DFT results

Formula  Space group  System  Theory  Remark  Result
MoW$_2$SnS$_8$  P-6m2, No. 187  -  r2SCAN+D3(BJ)  -  length of lattice vector a 3.269 angstrom; unit cell dimension c 24.65 angstrom
NiRh$_4$  I4/m, No. 87  -  r²SCAN  -  length of lattice vector a 5.933 angstrom; unit cell dimension c 3.745 angstrom; crystal density 11.85 g/cc; ⟨d$_{NN}$⟩ 2.634 angstrom; mean interatomic distance between rhodium and its 12 nearest neighbouring atoms 2.653 angstrom
pyrite-type MgO$_2$  -  Ir dopant on a Mg site (IrMg), 1-in-8 replacement  r²SCAN  -  length of lattice vector a 4.852 angstrom; average distance from the impurity site to the 6 nearest atoms 2.016 angstrom; relative change in mean atomic volume 1.653 %
In$_2$Ni$_4$LaCa  Pmm2, No. 25  -  r²SCAN  -  length of lattice vector a 4.057 angstrom; unit-cell parameter b 5.188 angstrom; unit cell dimension c 7.091 angstrom
Mg2PN3  Cmc21  B substituting for P, 1 in 6  r²SCAN  -  length of lattice vector a 9.643 angstrom; unit-cell parameter b 5.658 angstrom; unit cell dimension c 4.668 angstrom; average distance from the impurity site to the 4 nearest atoms 1.570 angstrom; relative change in mean atomic volume -0.980 %
TiBr$_2$I  Ama2, No. 40  -  rVV10  -  length of lattice vector a 6.089 angstrom; unit-cell parameter b 6.628 angstrom; unit cell dimension c 12.11 angstrom
infinite-layer SrCuO2  P4/mmm  Na substituting for Sr, 1 in 8  r²SCAN  -  length of lattice vector a 3.875 angstrom; unit cell dimension c 3.451 angstrom; average distance from the impurity site to the 8 nearest atoms 2.620 angstrom; relative change in mean atomic volume -1.502 %
ZnAl2Te4  P-42m  Ga substituting for Al, 1 in 8  r²SCAN  -  length of lattice vector a 5.945 angstrom; unit cell dimension c 6.094 angstrom; average distance from the impurity site to the 4 nearest atoms 2.651 angstrom; relative change in mean atomic volume -0.103 %
MnZnCa$_3$O$_6$  R-3c, No. 167  Cu dopant on a Zn site (CuZn), 1-in-4 replacement  r²SCAN  not the ground state; doubtful  length of lattice vector a 9.115 angstrom; unit cell dimension c 10.58 angstrom; average distance from the impurity site to the 6 nearest atoms 2.196 angstrom; relative change in mean atomic volume 0.145 %
InZn$_4$Ag  F-43m, No. 216  -  r²SCAN  -  length of lattice vector a 7.319 angstrom
GaIrCa$_2$O$_6$  C2/m, No. 12  Ge dopant on a Ga site (GeGa), 1-in-4 replacement  r²SCAN  -  length of lattice vector a 9.353 angstrom; unit-cell parameter b 5.393 angstrom; unit cell dimension c 5.452 angstrom; average distance from the impurity site to the 6 nearest atoms 1.906 angstrom; relative change in mean atomic volume -0.461 %
V$_2$Ti$_2$C$_3$N  R-3m, No. 166  -  r²SCAN  -  length of lattice vector a 2.980 angstrom; unit cell dimension c 29.12 angstrom
NiSc$_4$CaO$_8$  R3m, No. 160  N dopant on an O site (NO) (next to 1 Ni and 3 Sc), 1-in-16 replacement  r²SCAN  -  length of lattice vector a 6.341 angstrom; unit cell dimension c 15.05 angstrom; average distance from the impurity site to the 4 nearest atoms 2.109 angstrom; relative change in mean atomic volume -0.282 %
BeO  P4$_2$/mnm, No. 136  Cd dopant on a Be site (CdBe), 1-in-32 replacement  HSE  -  length of lattice vector a 4.648 angstrom; unit cell dimension c 2.709 angstrom; average distance from the impurity site to the 4 nearest atoms 2.055 angstrom; relative change in mean atomic volume 3.399 %
Ga$_4$SrO$_7$  C2/c, No. 15  S dopant on an O site (SO) (site 1 of 4), 1-in-14 replacement  r²SCAN  -  length of lattice vector a 13.97 angstrom; unit-cell parameter b 9.478 angstrom; unit cell dimension c 5.720 angstrom; average distance from the impurity site to the 2 nearest atoms 2.208 angstrom; relative change in mean atomic volume 5.478 %
phi-Al$_{10}$Mn$_3$  -  Re dopant on a Mn site (ReMn), 1-in-6 replacement  r²SCAN  -  length of lattice vector a 7.532 angstrom; unit cell dimension c 7.885 angstrom; average distance from the impurity site to the 12 nearest atoms 2.655 angstrom; relative change in mean atomic volume 1.727 %
NiYLa$_2$  P4mm, No. 99  Fe dopant on a Ni site (FeNi), 1-in-8 replacement  r²SCAN  -  length of lattice vector a 3.497 angstrom; unit cell dimension c 9.357 angstrom; average distance from the impurity site to the 8 nearest atoms 2.946 angstrom; relative change in mean atomic volume -0.353 %
CoCu6  R-3m  -  GGA-PBEsol  -  length of lattice vector a 2.502 angstrom; unit cell dimension c 43.27 angstrom
Ca2PtPd3Al4  P-4m2  -  r²SCAN  -  length of lattice vector a 4.349 angstrom; unit cell dimension c 9.971 angstrom
Hf$_{14}$SrSi$_9$  Cm, No. 8  near pair  r²SCAN  -  length of lattice vector a 13.67 angstrom; unit-cell parameter b 13.74 angstrom; unit cell dimension c 9.663 angstrom; shortest Sr···Sr pair distance d$_{min}$ 3.081 angstrom
CsNaHgTe2  C2/m  -  HSE  -  length of lattice vector a 7.208 angstrom; unit-cell parameter b 16.29 angstrom; unit cell dimension c 7.036 angstrom
Al$_2$GaY  P4/mmm, No. 123  Zn dopant on an Al site (ZnAl), 1-in-16 replacement  r²SCAN  -  length of lattice vector a 4.220 angstrom; unit cell dimension c 4.264 angstrom; average distance from the impurity site to the 12 nearest atoms 2.988 angstrom; relative change in mean atomic volume -0.188 %
Pd2AuAl  P4/mmm  Cu substituting for Pd, 1 in 16  r²SCAN  -  length of lattice vector a 2.927 angstrom; unit cell dimension c 7.029 angstrom; average distance from the impurity site to the 13 nearest atoms 2.798 angstrom; relative change in mean atomic volume -0.412 %
Sn$_2$V$_2$SSe$_7$  Cm, No. 8  -  r2SCAN+D3(BJ)  -  length of lattice vector a 24.63 angstrom; unit-cell parameter b 3.585 angstrom; unit cell dimension c 6.532 angstrom; lattice parameter β (conventional cell) 105.1 °
ZrHfN$_2$  Pmmn, No. 59  Na dopant on a Hf site (NaHf), 1-in-8 replacement  r²SCAN  -  length of lattice vector a 3.167 angstrom; unit-cell parameter b 5.468 angstrom; unit cell dimension c 5.479 angstrom; average distance from the impurity site to the 6 nearest atoms 2.361 angstrom; relative change in mean atomic volume 0.204 %
GaIn$_4$P$_2$Sb$_3$  P1, No. 1  -  r²SCAN  -  length of lattice vector a 4.383 angstrom; unit-cell parameter b 6.192 angstrom; unit cell dimension c 11.62 angstrom
Al$_7$AuSr$_2$  P4mm, No. 99  Zn dopant on an Al site (ZnAl) (site 1 of 5), 1-in-28 replacement  r²SCAN  -  length of lattice vector a 4.339 angstrom; unit cell dimension c 11.48 angstrom; average distance from the impurity site to the 5 nearest atoms 2.658 angstrom; relative change in mean atomic volume -0.381 %
LiCaGaF6  P312  -  HSE  -  length of lattice vector a 5.096 angstrom; unit cell dimension c 4.912 angstrom; crystal density 3.469 g/cc; ⟨d$_{NN}$⟩ 1.953 angstrom; shortest interatomic distance d$_{min}$ 1.896 angstrom
Sc4C3  I-43d  Au substituting for Sc, 1 in 16  r²SCAN  -  length of lattice vector a 7.194 angstrom; average distance from the impurity site to the 3 nearest atoms 2.225 angstrom; relative change in mean atomic volume -0.501 %
Cd3Zn5Se4Te4  Cm  Au substituting for Cd (site 1 of 3), 1 in 9  r²SCAN  -  length of lattice vector a 7.368 angstrom; unit-cell parameter b 4.255 angstrom; unit cell dimension c 28.39 angstrom; average distance from the impurity site to the 4 nearest atoms 2.658 angstrom; relative change in mean atomic volume -0.720 %
CrNb$_4$N$_5$  I4/m, No. 87  -  r²SCAN  -  length of lattice vector a 6.968 angstrom; unit cell dimension c 4.298 angstrom; crystal density 7.856 g/cc; ⟨d$_{NN}$⟩ 2.117 angstrom; shortest interatomic distance d$_{min}$ 2.069 angstrom
Sn$_4$CuCo  -  (11-20) surface slab, around 9 Å thick, {110} surface in the parent cubic setting  GGA-PBEsol  -  length of lattice vector a 7.629 angstrom; unit-cell parameter b 7.655 angstrom; ⟨d$_{NN}$⟩ 2.600 angstrom; thickness d from the bottommost to the topmost atom 6.763 angstrom